Simulation summary

DFT-PBE predicts that BaSrF4 (barium strontium fluoride) in P4/nmm (superlattice period 2 + 2) has an electron effective mass of 0.50 electron masses. HSEsol gives a sheet of BiSbTe3 (two layers, turned 180°, Te over a deeper Te) a theoretical band gap of 0.74 eV. DFT (LDA) predicts that a sheet of BiSbSe3 (2L, θ = 180°, Se atop Bi) (remark: doubtful) has an electron affinity of 5.36 eV. DFT (r2SCAN) predicts that SnCsCl2Br in P4/mmm has a hole mass (harmonic mean over directions) of 0.084 m_e. DFT-PBE predicts that ZrTiCr2N4 (zirconium titanium chromium nitride) in P4/mmm (superlattice period 1 + 1) has a volume of 10.1 Å³ per atom. PET-MAD-S 1.6+D3(BJ) (machine-learned potential) predicts that Ga3In3P2As2Sb2 in Pmm2 (superlattice period 1 + 1) has a shear modulus (Hill average) of 30.38 GPa, a Young's modulus (Hill average) of 77.79 GPa, a Poisson's ratio (Hill average) of 0.280, a Vickers hardness (empirical estimate) of 4.588 GPa, a longitudinal speed of sound in a polycrystal of 4.320 km/s and a transverse speed of sound in a polycrystal of 2.387 km/s. PBE0@PBE gives a sheet of GaInSeTe (bilayer, 0° twist, Se atop Te) (remark: doubtful) an electron affinity of 3.94 eV. DFT (LDA) predicts that HfZr2MoN4 (hafnium zirconium molybdenum nitride) in Cm has a density of states within about 0.4 eV of the Fermi level of 0.485 states/eV per atom.